Computed values

- Au2BaSn4 (space group P4_2/mnm): r2SCAN electrons per atom (filled shells, Sn 5p) 2.7, band centre from the Fermi level (filled shells, Sn 5p) -3.24 eV
- Ba3ScTe2O9 (space group P-3m1): r2SCAN electrons per atom (filled shells, Ba 5p) 5.9, band centre from the Fermi level (filled shells, Ba 5p) -13.30 eV, electrons per atom (filled shells, Sc 3d) 1.2, band centre from the Fermi level (filled shells, Sc 3d) -4.92 eV, electrons per atom (filled shells, Te 5s) 1.4, band centre from the Fermi level (filled shells, Te 5s) -9.59 eV
- MgP6Sc5 (space group C2/m): r2SCAN electrons per atom (filled shells, Sc 3d) 1.8, electrons per atom (filled shells, P 3p) 4.2, band centre from the Fermi level (filled shells, P 3p) -2.00 eV
- TiNiZnIn (space group F-43m): r2SCAN electrons per atom (filled shells, Ti 3d) 3.1, band centre from the Fermi level (filled shells, Ti 3d) -2.12 eV, electrons per atom (filled shells, Ni 3d) 8.9, band centre from the Fermi level (filled shells, Ni 3d) -2.22 eV, electrons per atom (filled shells, Zn 3d) 9.9, band centre from the Fermi level (filled shells, Zn 3d) -8.26 eV
- (ClF2)(AsF6) (difluorochlorine(III) hexafluoroarsenate) (space group C2/c): r2SCAN+rVV10 electrons per atom (filled shells, F 2p) 5.4, band centre from the valence band top (filled shells, F 2p) -2.50 eV
- double perovskite Ca2InO6Ta: r2SCAN electrons per atom (filled shells, In 5s) 0.6, band centre from the valence band top (filled shells, In 5s) -5.09 eV, electrons per atom (filled shells, In 5p) 0.7, band centre from the valence band top (filled shells, In 5p) -3.07 eV, electrons per atom (filled shells, Ta 5d) 2.4, band centre from the valence band top (filled shells, Ta 5d) -3.14 eV
- GaPtSc (space group Pnma): r2SCAN electrons per atom (filled shells, Sc 3d) 1.8, band centre from the Fermi level (filled shells, Sc 3d) -2.43 eV, electrons per atom (filled shells, Pt 5d) 8.9, band centre from the Fermi level (filled shells, Pt 5d) -3.86 eV, electrons per atom (filled shells, Ga 4s) 1.2, band centre from the Fermi level (filled shells, Ga 4s) -7.02 eV
- Y12Ni5Al (space group Immm): r2SCAN electrons per atom (filled shells, Y 4d) 2.1, band centre from the Fermi level (filled shells, Y 4d) -1.49 eV, electrons per atom (filled shells, Ni 3d) 8.9, band centre from the Fermi level (filled shells, Ni 3d) -2.04 eV, electrons per atom (filled shells, Al 3p) 2.7, band centre from the Fermi level (filled shells, Al 3p) -1.46 eV